{"compound": "film of RuAl(110) on β-gallia-type Al2O3(100)", "method": "r2SCAN+rVV10", "remark": "this method failed a lab check: a work of adhesion's change between two substrates", "ideal work of separation [J m-2]": 0.640, "min(W_sep, 2γ_metal) [J m-2]": 0.636, "equilibrium contact angle [deg]": 140}
{"compound": "Pm-3m NiAl(110) deposited on Fd-3m Lu2Ti2O7(110)", "method": "r2SCAN+rVV10", "minimum interfacial distance [Å]": 1.86, "interfacial dipole energy [eV]": 1.52}
{"compound": "thortveitite-type indium disilicate", "method": "r²SCAN", "E_f [eV/atom]": -2.51}
{"compound": "P21/c MoO2(100) deposited on R-3m PdCoO2(0001)", "method": "r2SCAN+rVV10", "ideal work of separation [J m-2]": 2.96, "minimum interfacial distance [Å]": 1.98, "contact potential [eV]": -0.188}